DFT results

Q: What does GGA-PBEsol give for Ba2Ir2AgRhB4 (space group C222)?
A: The incompressibility is 92 GPa.

Task: estimate the EAM (force field) result for CuCo3Pt2 (space group P2/m, monoclinic).
Answer: incompressibility 192 GPa

Q: What does Stillinger-Weber (force field) give for Hg5SSe4 (space group I-4m2, tetragonal)?
A: The incompressibility is 55 GPa.

Q: What does HSE12 give for MgScHf (space group P3m1, trigonal)?
A: The incompressibility is 63 GPa.

Q: What does GGA-PBEsol give for CsAlC2S5O (space group P1, triclinic)?
A: The incompressibility is 29 GPa.

Q: What does GGA-PBEsol give for BaSrAg2As2 (space group P-3m1, trigonal)?
A: The incompressibility is 54 GPa.

Q: What does GGA-PBEsol give for Y3RuAl3Si2 (space group P-62m, hexagonal)?
A: The incompressibility is 102 GPa.

Task: estimate the GGA-PBEsol result for TiCu2Sb (space group P4/mmm, tetragonal).
Answer: incompressibility 134 GPa